Calculated properties

PtPd2NiGe4 in Pm, +1% biaxial strain in the (001) plane by DFT (PBE) => first-shell Pd bond distance (max.) 3.004 angstrom, strain along the (001) plane normal -1.125 %
Co5PdNi in Cm, #8, biaxial ε_∥ = +2%, (001) plane by DFT (PBE) => first-shell Pd bond distance (max.) 2.623 angstrom, strain along the (001) plane normal -2.220 %
PtPdNi2Si4 in Pm, #6, biaxial ε_∥ = -2%, (001) plane by DFT (PBE) => first-shell Pd bond distance (max.) 2.843 angstrom, strain along the (001) plane normal 2.179 %
PtPdSi2 in P21/m, -1% biaxial strain in the (010) plane by DFT (PBEsol) => first-shell Pd bond distance (max.) 2.863 angstrom, strain along the (010) plane normal 1.257 %
IrPt2PdSi4 in Pm, #6, uniaxially strained by -1% along [010] by DFT (PBEsol) => first-shell Pd bond distance (max.) 2.909 angstrom, mean transverse strain ε_trans 0.374 %
Ag2PdSn in Pm, #6, biaxial ε_∥ = -1%, (001) plane by DFT (PBE) => first-shell Pd bond distance (max.) 3.092 angstrom, strain along the (001) plane normal 1.305 %
Pd2Ni2SiGe3 in Pm, #6, biaxial ε_∥ = +1%, (001) plane by DFT (PBEsol) => first-shell Pd bond distance (max.) 2.982 angstrom, strain along the (001) plane normal -1.207 %
PtPdSe2S2 in P21, -1.5% uniaxial strain along [100] by rev-vdW-DF2 => first-shell Pd bond distance (max.) 2.457 angstrom, mean transverse strain ε_trans 0.706 %
Pt3PdGe4 in Pm, -1% uniaxial strain along [010] by r2SCAN meta-GGA => first-shell Pd bond distance (max.) 2.996 angstrom, mean transverse strain ε_trans 0.342 %
PtPdSi in Amm2, #38, biaxial ε_∥ = +1.6%, (001) plane by DFT (PBEsol) => first-shell Pd bond distance (max.) 2.868 angstrom, strain along the (001) plane normal -2.092 %
PdAuSn8 in C222, #21, biaxial ε_∥ = -1.5%, (001) plane by r2SCAN meta-GGA => first-shell Pd bond distance (max.) 2.807 angstrom, strain along the (001) plane normal 1.061 %
FePtPdNi in Pmmm, #47, biaxial ε_∥ = +1%, (001) plane by DFT (PBE) => first-shell Pd bond distance (max.) 2.725 angstrom, strain along the (001) plane normal -1.125 %
CoPdSbAs in Pmm2, #25, biaxial ε_∥ = -2.4%, (001) plane by r2SCAN meta-GGA => first-shell Pd bond distance (max.) 2.778 angstrom, strain along the (001) plane normal 2.888 %
orthorhombic palladium monogermanide by DFT (PBEsol) => first-shell Pd bond distance (max.) 2.953 angstrom
CoPd2Au2Cu in Pm, #6, biaxial ε_∥ = +2%, (001) plane by DFT (PBE) => first-shell Pd bond distance (max.) 2.904 angstrom, strain along the (001) plane normal -1.758 %
PdSn4 in Ccce, #68, biaxial ε_∥ = -1.5%, (100) plane by DFT (PBE) => first-shell Pd bond distance (max.) 2.842 angstrom, strain along the (100) plane normal 1.214 %